DFT results

Formula & Space group & System & Method & Isotropic ¹⁷O hyperfine coupling a [MHz] & Axial ¹⁷O hyperfine coupling b (A∥ = a + 2b) [MHz] & Quadrupole coupling eQVzz/h of ¹⁷O [MHz] & Net spin on the atom (in its Voronoi cell) [electrons] \\
\hline
alpha-quartz silicon dioxide & P3$_{2}$21, No. 154 & F$_\text{i}$-Mg$_\text{Si}$ pair, charge -2, spin 1/2, about C1 symmetry, nucleus: O with 1 Si at 1.67 Å and 1 Mg at 2.19 Å, part of the defect and with the most spin & PBEsol on HSE06 geometries & -26.2 & -116 & -11.4 & 0.751 \\